{"compound": "decomposition of adsorbed cyclo[C(CH2CH3)(SiI3)CHCHCHCH] to adsorbed cyclo[C(CH2CH3)(SiI2)CHCHCHCH] and adsorbed I on Si-terminated IrSi(011) (cell axes b < a < c)", "method": "RPBE//rev-vdW-DF2", "remark": "not checked against measurements", "reaction energy for separately adsorbed reactants and products [eV]": -1.66}
{"compound": "H–H bond cleavage (H2* → 2 H*) on Rh(111) at a Cp precoverage of 1.3 per nm²", "system": "periodic surface cell of 1.57 square nanometres", "method": "RPBE//rev-vdW-DF2", "remark": "not checked against measurements; it may split as it lands", "reaction energy for separately adsorbed reactants and products [eV]": -0.60}
{"compound": "clean (110) surface of molybdenum", "system": "reaction [C6H5O]* + MoO2Cl2 → Cl* + [C6H5O]MoO2Cl* at a full inhibitor layer of phenol (bound by phenol → C6H5O* + ½ H2; 2.6 per nm²), 1.54 nm² periodic slab model", "method": "rev-vdW-DF2//r2SCAN+rVV10", "remark": "not checked against measurements", "reaction energy from the separated reactants to the adsorbed products [eV]": 0.09}
{"compound": "methylated amorphous SiO2 with 2.8 Si-CH3/nm² and 1.4 OH/nm² (model of SiOCH)", "system": "reaction O-[C4H12NSi]* + Ru(EtCp)(NC4H4) → O-Ru(NC4H4)* + [C4H12NSi]EtCp (Ru(EtCp)(NC4H4) = (ethylcyclopentadienyl)(pyrrolyl)ruthenium) at a full inhibitor layer of bis(dimethylamino)dimethylsilane (bound by SiMe2(NMe2)2 + H* → SiC4H12N* + C2H7N; 0.7 per nm²), 1.45 nm² periodic slab model", "method": "rev-vdW-DF2//r2SCAN+rVV10", "remark": "not checked against measurements; one patch of a glass that a learned potential made; the slab may have a lower form", "reaction energy from the separated reactants to the adsorbed products [eV]": 2.61, "reaction energy from the separated reactants to the separated products [eV]": 3.67}
{"compound": "otherwise H-covered Si(001)-(2×1) with SB steps (nonrebonded)", "system": "reaction Br* + H* → HBr(g) (recombinative desorption) at two neighbouring atoms of a step's edge (Ge-Br and Ge-H), 4.73 nm² simulation cell", "method": "HSE06-D3(BJ)//r2SCAN+rVV10", "remark": "not checked against measurements; a state with two lone dangling bonds may have a lower, spin-polarized form; its electronic state is in doubt", "reaction energy ΔEr to the isolated products [eV]": 2.64, "energy needed to release the adsorbed product into the gas phase [eV]": 0.23}
{"compound": "loss of one I from SiI3OC(CH3)(CHC(CH3)(O))* to form SiI2OC(CH3)(CHC(CH3)(O))* and I* on Si-terminated CoSi2(111)", "method": "rev-vdW-DF2", "remark": "not checked against measurements; a lower, chelated state may have been missed", "reaction energy for separately adsorbed reactants and products [eV]": -1.63}
{"compound": "cyclo[C(CHC)CHCHCHCHCH]* + * → cyclo[C(CHC)CHCCHCHCH]* + H* over Ru(0001)", "method": "rev-vdW-DF2", "remark": "not checked against measurements", "reaction energy for separately adsorbed reactants and products [eV]": 0.30}
{"compound": "Cl-covered NiAl(110) (1.1 Cl/nm² on the terrace)", "system": "etch step *NiCl + *Cl → NiCl2(g) (the Ni is an adatom, and takes Cl from the terrace), in-plane supercell area: 0.92 nm2", "method": "r2SCAN+rVV10", "remark": "not checked against measurements; the open-shell product is less sure", "E_rxn to the isolated products [eV]": 2.62, "desorption energy of the gaseous product from its lowest adsorbed form found [eV]": 2.84}
{"compound": "BOCH(CH2N(CH3)2)(CH3)* + H* formation from BHOCH(CH2N(CH3)2)(CH3)* on a (111)-oriented Cu surface", "method": "rev-vdW-DF2", "remark": "not checked against measurements", "reaction energy for separately adsorbed reactants and products [eV]": 0.04}
{"compound": "hydroxyl-covered α-Al2O3(0001) surface bearing 15.3 bridging OH groups nm⁻²", "system": "reaction O-H* + SiH(NMe2)3 → O-SiH(NMe2)2* + HNMe2 (first ligand exchange), 1.37 nm² simulation cell", "method": "rev-vdW-DF2//r2SCAN+rVV10", "remark": "not checked against measurements", "reaction energy from separated reactants to separated products [eV]": -0.81, "product-complex energy relative to the separated reactants (products adsorbed, not yet desorbed) [eV]": -0.97, "energy needed to release the adsorbed product into the gas phase [eV]": 0.16}
{"compound": "reaction Ir(C2H4)2(acac)* + O* → Ir(CH3C(O)CC(CH3)O)(C2H4)2* + OH* on Ir(211)", "system": "acac: acetylacetonate", "method": "r2SCAN+rVV10//rev-vdW-DF2", "remark": "this method puts whole depositions too far uphill", "reaction energy for separately adsorbed reactants and products [eV]": -1.44}
{"compound": "H-passivated Si(110)", "system": "reaction H(g) + H* → H2(g) (abstraction by a radical) at a surface Si atom, 1.25 nm² simulation cell", "method": "HSE06-D3(BJ)//r2SCAN+rVV10", "remark": "not checked against measurements", "reaction energy from separated reactants to separated products [eV]": -1.09, "product-complex energy relative to the separated reactants (products adsorbed, not yet desorbed) [eV]": -1.15, "energy needed to release the adsorbed product into the gas phase [eV]": 0.06}
{"compound": "H elimination from adsorbed cyclo[CCCHCHCHCH] to adsorbed cyclo[CCCCHCHCH] plus adsorbed H on the Al-terminated Al3Ti(110) surface", "method": "optB88-vdW//rev-vdW-DF2", "remark": "not checked against measurements", "reaction energy for separately adsorbed reactants and products [eV]": 0.65}
{"compound": "Ti(0001) with 0.8 Br/nm² on the terrace", "system": "etch step *TiBr2 + *Br → TiBr3(g) (the Ti is an adatom, and takes Br from the terrace), in-plane supercell area: 1.19 nm2", "method": "RPBE//r2SCAN+rVV10", "remark": "not checked against measurements; its electronic state is in doubt; other bonds change too; r2SCAN+rVV10's magnetism here may be an artefact", "E_rxn to the adsorbed product state [eV]": 0.22}
{"compound": "clean (110) surface of tungsten", "system": "reaction Hf(OiPr)4 → C12H27HfO4* + H* (by C-H scission; Hf(OiPr)4 = tetraisopropoxohafnium) at a full inhibitor layer of butanethiol (bound by BuSH → C4H9* + S* + ½ H2; 2.7 per nm²), less one molecule per cell,, 1.48 nm² periodic slab model", "method": "optB88-vdW//r2SCAN+rVV10", "remark": "not checked against measurements; no path to this product was searched; the inhibitors move aside, over an unknown barrier", "reaction energy from the separated reactants to the adsorbed products [eV]": -2.22}
{"compound": "bare C54 TiSi2(001) surface", "system": "reaction [C4H9S]* + HfCl4 → Cl* + [C4H9S]HfCl3 at a full inhibitor layer of butanethiol (bound by BuSH → C4H9S* + H*; 5.1 per nm²), 1.57 nm² periodic slab model", "method": "rev-vdW-DF2//r2SCAN+rVV10", "remark": "not checked against measurements; other bonds change too; the slab has a lower form", "reaction energy from the separated reactants to the adsorbed products [eV]": 0.57, "reaction energy from the separated reactants to the separated products [eV]": 1.03}